| formula | symmetry | functional | aa component of the lattice thermal conductivity tensor at room temperature (BTE with r2SCAN force constants) [W/(m K)] | κ_lat,b (300 K, BTE, r2SCAN) [W/(m K)] | c-axis phonon thermal conductivity κph at room temperature (Boltzmann transport equation, r²SCAN meta-GGA) [W/(m K)] | Λ at κ_cum/κL = 0.5 (r2SCAN phonon BTE, 300 K) [nm] | κL (avg., isotopically pure, 300 K, r2SCAN-BTE) [W/(m K)] | r2SCAN BTE 4ph share of heat-carrying phonon scattering at room temperature [%] |
|---|---|---|---|---|---|---|---|---|
| Mg2ZnS3 | Cc, No. 9 | r2SCAN | 13.55 | 11.67 | 13.73 | 112.0 | 13.34 | 7.6 |
| Ti3Sn7O20 | Cmmm, No. 65 | r2SCAN | 15.37 | 14.57 | 18.60 | 58.1 | 16.55 | 4.1 |
| Be2GeO4 | I-4, No. 82 | r2SCAN | 59.03 | 59.03 | 51.92 | 218.7 | 62.22 | 1.5 |
| Cd2Ge2As3P | C2 | r2SCAN+rVV10 | 6.86 | 7.31 | 7.29 | 219.8 | 7.26 | 12.8 |